* cubic Laves phase SrPd2 (Fd-3m): DFT-LDA calculated bandgap 0.00 eV
* tetragonal CuHg$_{2}$AlS$_{4}$ (I$\bar{4}$): B1WC calculated bandgap 1.24 eV
* trigonal Ba$_{3}$Au$_{2}$Cu$_{2}$As$_{4}$ (P$\bar{3}$m1): DFT-LDA calculated bandgap 0.00 eV
* tetragonal hafnium titanate (HfTiO$_{4}$) (I4$_{1}$md), +3.6% strain along the [001] axis, no transverse cell relaxation: HSE06 hybrid DFT calculated bandgap 3.88 eV; vs observed: HfTiO4 (orthorhombic, Pbcn): optical gap = 3.42 eV (film, annealed, indirect allowed transition, XPS Hf:Ti 0.38:0.62, optical absorption)
* monoclinic SbNO (Cc): MS2 calculated bandgap 1.66 eV
* beta-calcium nitride: CAM-B3LYP calculated bandgap 4.63 eV; vs observed: Ca3N2 (α, anti-bixbyite, Ia-3): band gap = 1.55 eV
* triclinic Be$_{2}$Br$_{3}$Cl (P1): RS-DDH calculated bandgap 8.37 eV
* Cd2Hg2ZnTe5 (Cm): revPBE0 calculated bandgap 1.48 eV